LaBi2TiO6 in P3m1 / MACE-MPA-0 (machine-learned potential) (remark: without LO-TO splitting) / highest-frequency Γ mode without LO–TO splitting 600 cm-1